Computed values

Hg3AsS4Cl (space group P63mc) by PBE+D3 → enthalpy of formation -0.28 eV/atom
Ti4O7 (space group P-1) by BLYP → enthalpy of formation -3.11 eV/atom [lab value: formation enthalpy -3404.5 kJ/mol (single crystal, 298.15 K, 3rd law equilibria)]